Calculated properties

1. AuScNAs (R3m, no. 160), at 3 gigapascals: LDA calculated band gap 0.00 eV
2. Sn<sub>3</sub>S<sub>2</sub>Se<sub>4</sub> (R3, no. 146), at 1.5 gigapascals: RPBE+D3(BJ) calculated band gap 0.42 eV